Simulation summary

## 2H-SnS$_2$ (space group No. 164), 2D slab, 2L
PBE+D3(BJ) results
cleavage energy: 0.33 J/m^2

## SnGeS$_4$ (space group No. 88), 2D slab, 2L
r2SCAN+D3(BJ) results
cleavage energy: 0.29 J/m^2

## MoSeTe (space group No. 186), 2D slab, 3L
PBE+D3(BJ) results
cleavage energy: 0.68 J/m^2

## VOCl (space group No. 59), 2D slab, 1-layer
r2SCAN+D3(BJ) results
cleavage energy: 0.25 J/m^2

## GeBi2I2 (space group R-3m), sheet, 2 layers
DFT-LDA results
cleavage energy: 0.16 J/m^2

## skippenite (Bi2Se2Te) (space group R-3m), sheet, 2 layers
PET-OMAD-S+D3(BJ) (machine-learned potential) results
cleavage energy: 0.68 J/m^2

## Bi$_2$InSb$_3$Te$_9$ (space group No. 8), 2D slab, 1-layer
PBE+D3(BJ) results
cleavage energy: 0.46 J/m^2

## TiSSe (space group No. 156), 2D slab, 1-layer
DFT-LDA results
cleavage energy: 0.31 J/m^2

## WAsBr (space group P63mc), sheet, 1 layer
r2SCAN+D3(BJ) results
cleavage energy: 0.62 J/m^2

## bulk Janus 3R-MoSSe, 2D slab, 4L
SevenNet-l3i5+D3(BJ) (machine-learned potential) results
cleavage energy: 0.55 J/m^2

## In5GaSe6 (space group Cm), sheet, 2 layers
PBE+D3(BJ) results
cleavage energy: 0.31 J/m^2

## SnO (space group No. 57), 2D slab, 1-layer
vdW-DF-cx results
cleavage energy: 0.48 J/m^2